Simulation summary

CdMg3Se6Zn2 (Cm, monoclinic), neutral Mg vacancy (site 2 of 3), 36-atom cell / r2SCAN / mean outward shift of the defect site's first shell of neighbours: -0.137 Å / largest shift of a host atom: 0.256 Å
Ga8Te2Se5S (P1), Cl substituting for Te (site 2 of 2), 1 in 4 / LDA (remark: doubtful) / calculated widest gap near the Fermi level: 0.388 eV
HfS2Se8Sn4 (P3m1, trigonal), P-on-S substitution (site 2 of 2), 12.5% P / rVV10 / net spin moment of the cell: 0.959 μB / largest spin moment on one atom: 0.254 μB
Li6FeCl8 (Fm-3m), Br substituting for Cl (6-fold site), 12.5% Br / SCAN+rVV10 (remark: doubtful: the average over energy may be far from the value at the Fermi level itself, and can even change the other way) / density of states within about 0.4 eV of the Fermi level: 0.280 states/eV per atom